Simulation summary

* KLaTa2O6 (Fm-3m, cubic): optB88-vdW formation energy -3.24 eV/atom
* Ni5Si3 (Cmmm): r2SCAN formation energy -0.47 eV/atom
* Rh2FeSe6 (C2/m, monoclinic): optPBE-vdW (remark: doubtful: it includes the strain energy of another functional's geometry) formation energy -0.35 eV/atom
* HfMoSe4 (Cm, monoclinic): optB88-vdW (remark: doubtful: it includes the strain energy of another functional's geometry) formation energy -0.87 eV/atom
* TaNbPt2Se6Te2 (P3m1): rVV10 formation energy -0.42 eV/atom
* Ag2ZnSiTe4 (I-42m, tetragonal): HSE06 (remark: doubtful: it includes the strain energy of another functional's geometry) formation energy -0.26 eV/atom
* SrIrPd (Imma): SevenNet-0 (machine-learned potential) formation energy -0.41 eV/atom
* MgPt2Al (P4/mmm, tetragonal): LAK formation energy -1.01 eV/atom
* LaCrO4 (C2/c, monoclinic): r2SCAN formation energy -2.80 eV/atom
* ordered Mg0.5Zn0.5O (Pna2_1, orthorhombic): MACE-MPA-0+D3(BJ) (machine-learned potential) formation energy -2.22 eV/atom
* BiScO3 (Pcca, orthorhombic): r2SCAN formation energy -2.51 eV/atom
* ordered Hg0.2Zn0.8S0.8Te0.2 (Imm2, orthorhombic): r2SCAN formation energy -0.73 eV/atom
* Ca3Y2MoO9 (P-3m1, trigonal): revTPSS (remark: doubtful: it includes the strain energy of another functional's geometry) formation energy -2.75 eV/atom
* Cs2AuAs (Cmcm): HSE06 (remark: doubtful: it includes the strain energy of another functional's geometry) formation energy -0.54 eV/atom
* Pt3Cu7 (Cm, monoclinic): HSE06 (remark: doubtful: it includes the strain energy of another functional's geometry) formation energy -0.11 eV/atom
* TiPdTe4 (Cm, monoclinic): rev-vdW-DF2 formation energy -0.48 eV/atom
* MoSi7C8 (P3m1): PET-OMat-S (machine-learned potential) formation energy -0.13 eV/atom
* Sn5Pb3Si2 (Imm2): PET-MAD-S 1.6 (machine-learned potential) formation energy 0.19 eV/atom
* WRh3 (P6_3/mmc, hexagonal): mBEEF formation energy -0.31 eV/atom
* Sc2InAgSe4 (P2/m, monoclinic): PET-MAD-S 1.6 (machine-learned potential) formation energy -1.28 eV/atom
* Mg4GaPb (Imma, orthorhombic): BEEF-vdW (remark: doubtful: it includes the strain energy of another functional's geometry) formation energy -0.02 eV/atom
* KPbF3 (Pm-3m, cubic): PBEsol+SOC (remark: doubtful: it includes the strain energy of another functional's geometry) formation energy -2.41 eV/atom
* rhombohedral Lu6MoO12 (R-3, rhombohedral): PBEsol formation energy -3.29 eV/atom
* BaRhTeO6 (P312, trigonal): r2SCAN formation energy -1.66 eV/atom
* TaNbPd (P4/nmm, tetragonal): SevenNet-l3i5 (machine-learned potential) formation energy -0.23 eV/atom
* Mn8N (Fm-3m, cubic): LDA (remark: doubtful: the cell isn't fully relaxed) formation energy -0.29 eV/atom
* Co6PdNi5 (Immm, orthorhombic): PBEsol formation energy 0.03 eV/atom
* Pb4GeSe5 (I4): optB88-vdW (remark: doubtful: it includes the strain energy of another functional's geometry) formation energy -0.54 eV/atom
* ordered Cd0.25Zn0.75Se0.125S0.125Te0.75 (Cm, monoclinic): r2SCAN formation energy -0.63 eV/atom
* Pb4Ge7C5 (Pm, monoclinic): HSE06 (remark: doubtful: it includes the strain energy of another functional's geometry) formation energy 0.68 eV/atom
* VRhTe (F-43m, cubic): PBEsol formation energy -0.13 eV/atom
* Ti5Ni3 (P4/mmm, tetragonal): MS0 (remark: doubtful: it includes the strain energy of another functional's geometry) formation energy -0.32 eV/atom